Computed values

When gaseous VO(OEt)3⁺ (doublet, cation of: triethoxooxovanadium) is calculated with ωB97X-D3(BJ), the min. V-O distance (centre to ligand) is 1.547 Å, the longest V–O distance from the central atom to a ligand is 1.984 Å, the smallest ∠(O–V–O) is 105 ° and the max. bond angle O-V-O is 113 °.